Calculated properties

compound, symmetry, method, result
GeVO4, "I41md, #109", r²SCAN, largest local moment 0.80 μ_B; magnetization 0.00 T; energy of the lowest non-ferromagnetic order relative to the ferromagnetic state -4 meV per magnetic atom
PbPdO2, "Imma, #74", r²SCAN, D_calc 9.43 g/cm^3; energy relative to competing phases -15 meV/atom; E_coh 4.08 eV atom⁻¹; D(EF) 0.01 per eV per atom
Tl3SbTe3, "R3m, #160", HSEsol, formation energy from the elements -0.22 eV atom⁻¹
HfAuIn, "F-43m, #216", r²SCAN, calculated Eg^dir 1.04 eV
NiGa3, Cmcm, r²SCAN, D_calc 7.19 g/cm^3; E_coh 3.49 eV atom⁻¹; D(EF) 0.33 per eV per atom
Ni2TeO6, "P312, #149", r²SCAN, D_calc 6.20 g/cm^3; energy relative to competing phases 17 meV/atom; E_coh 4.21 eV atom⁻¹
Na2Co3S4, Cm, r²SCAN, calculated band gap Eg 0.23 eV
Rh2ZrAl, "Fm-3m, #225", r²SCAN, V/N 15.6 Å^3/atom
SrIr2As2, "I4/mmm, #139", r²SCAN, shear modulus G 30 GPa; Young's modulus 82 GPa
LiMn2(PO4)2, "P1, #1", r²SCAN, D_calc 3.68 g/cm^3; energy relative to competing phases 24 meV/atom; E_coh 5.23 eV atom⁻¹; D(EF) 0.09 per eV per atom
MnTcO3, "Pnma, #62", r²SCAN+U, V/N 10.7 Å^3/atom
YAgTe2, "Fd-3m, #227", HSE, calculated band gap Eg 1.67 eV